AsBiS3 (101) surface (Pnma, orthorhombic) / DFT-r2SCAN / E_surf: 0.16 J/m²
Bi2CoHf6 (11-20) surface (P-62m, hexagonal), non-spin-polarized / DFT-r2SCAN / E_surf: 1.44 J/m²
Ag6SiO4(SO4) (I41/amd), (112) surface / DFT-r2SCAN / E_surf: 0.57 J/m²
PdSiTi (112) surface (Pnma, orthorhombic) / DFT-r2SCAN / E_surf: 2.03 J/m²
HfSe2S (P21/m), (100) surface / r²SCAN+rVV10 / E_surf: 0.33 J/m²
Ti3Sn2 (P4/mbm), (211) surface / DFT-r2SCAN / E_surf: 1.19 J/m²
CuMg2 (011) surface (Fddd, orthorhombic) / DFT-r2SCAN / E_surf: 1.03 J/m²
ordered CdGeAs0.5P1.5 (201) surface (C2, monoclinic) / r²SCAN+rVV10 / E_surf: 0.84 J/m²
AsSb3Se6 (01-18) surface (R3, rhombohedral) / DFT-r2SCAN / E_surf: 0.17 J/m²
KCuSn3 (I4mm), (102) surface / DFT-r2SCAN / E_surf: 0.49 J/m²
sulvanite-type Cu3Te4V (100) surface / r²SCAN+rVV10 / E_surf: 0.58 J/m²
Al24PtTi7 (100) surface (P4/mmm, tetragonal) / DFT-r2SCAN / E_surf: 1.80 J/m²
Na4CuTeO6 (C2/c), (021) surface / DFT-r2SCAN / E_surf: 0.83 J/m²
BaMgO6SrW (111) surface (F-43m, cubic) / DFT-r2SCAN / E_surf: 1.30 J/m²
Pd4Si2Y (010) surface (Pnma, orthorhombic) / DFT-r2SCAN / E_surf: 1.37 J/m²
beta-Li2O3Ti (11-3) surface / r²SCAN+rVV10 / E_surf: 1.28 J/m²
HgO4Sm2 (100) surface (C2/m, monoclinic) / DFT-r2SCAN / E_surf: 0.66 J/m²
Pd4Se (102) surface (P-42_1c, tetragonal) / r²SCAN+rVV10 / E_surf: 1.42 J/m²
Cu4MnTe4 (213) surface (I-42m, tetragonal) / r²SCAN+rVV10 / E_surf: 0.51 J/m²
Sc2Si4Ti3 (30-2) surface (P2_1/c, monoclinic) / DFT-r2SCAN / E_surf: 1.96 J/m²
Au2PdTi (001) surface (Pmmn, orthorhombic) / DFT-r2SCAN / E_surf: 1.40 J/m²
Co2CrGa (210) surface (Fm-3m, cubic) / DFT-r2SCAN / E_surf: 2.43 J/m²
GeScSi (010) surface (Cmcm, orthorhombic) / DFT-r2SCAN / E_surf: 0.93 J/m²
Zr2GeTe (R3m), (0001) surface / DFT-r2SCAN / E_surf: 1.12 J/m²